Simulation summary

AgGaSi₂P₄ [I-4, #82]; DFT-r2SCAN; density 3.81 g/cm³; energy above competing phases -6 meV/atom; cohesive energy 3.83 eV/atom
NaYTiNbO₆ [P2₁, #4]; r²SCAN+rVV10; density 5.04 g/cm³; energy above competing phases 44 meV/atom; cohesive energy 6.64 eV/atom; states at Fermi level 0.26 per eV per atom
Mg₂GeTe₄ [I-42m, #121]; DFT-r2SCAN; density 4.25 g/cm³; energy above competing phases 40 meV/atom; cohesive energy 2.92 eV/atom
ZnBeTe2 [I-42d]; r²SCAN+rVV10; density 5.46 g/cm³; energy above competing phases 6 meV/atom; cohesive energy 3.14 eV/atom